Compound	Case	Method	Remark	Piezoelectric constant d33 [pm/V]	Piezoelectric constant d31 [pm/V]	Piezoelectric constant d15 [pm/V]	Piezoelectric constant d33,f of a clamped film (along c) [pm/V]
wurtzite-structure GaN with 4.17% of its cation sites occupied by Dy	0 GPa, Ga46Dy2N48 quasirandom supercell, single configuration, one polar domain	r2SCAN+rVV10	this method missed its lab check	3.4	-1.7	-3.6	2.39
Ge-substituted wurtzite Al0.67Sc0.33N (cation-site fraction 6.25%) with compensating cation vacancies (cation-site fraction 2.08%)	0 GPa, Al28Sc16Ge3N48 quasirandom supercell, single configuration, one polar domain	HSE06	the same calculation in r2SCAN+rVV10 missed its lab check	21.4	-7.2	-2.4	12.66